At the MACE-MPA-0 (machine-learned potential) level, a C dopant on a N site (site 4 of 8) in Ge1 N4 Si2 (Pm) (1 in every 16 substituted) shows a ΔE_sub of 2.69 eV.